According to r2SCAN+rVV10, antimony oxysulfide (Sb2OS2) (P4/nmm) has a hole effective mass in the ab plane of 0.033 m_0 and a mh* along c of 7.3 m_0.